First-principles data

clean Al(111), ordered monolayer of the carboxylic acid C11H5F17O2 (R-COOH → RCOO* + ½ H2, R = 1H,1H,2H,2H-perfluorodecyl), packing density 2.42 molecules/nm², 1 per supercell | optB88-vdW on rev-vdW-DF2 geometries (remark: not checked against measurements; noisy by about 0.05 eV) | φ (uncoated substrate): 4.21 eV
clean Ta(110), ordered monolayer of the phosphonic acid C8H19O3P (R-PO(OH)2 → RPO3* + H2, R = octyl), packing density 3.72 molecules/nm², 2 per supercell | optB88-vdW on rev-vdW-DF2 geometries (remark: not checked against measurements; noisy by about 0.05 eV) | φ (uncoated substrate): 4.99 eV
clean Ir(111), ordered monolayer of the thiol C7H8S (R-SH → RS* + ½ H2, R = benzyl), packing density 4.49 molecules/nm², 2 per supercell | rev-vdW-DF2 (remark: not checked against measurements) | φ (uncoated substrate): 5.79 eV
bare RuAl(110), ordered monolayer of the carboxylic acid C7HF5O2 (R-COOH → RCOO* + ½ H2, R = pentafluorophenyl), 3.99 molecules per nm², 2 per cell | optB88-vdW on rev-vdW-DF2 geometries (remark: not checked against measurements; r2SCAN+rVV10's magnetism here may be an artefact; noisy by about 0.05 eV) | φ (uncoated substrate): 4.92 eV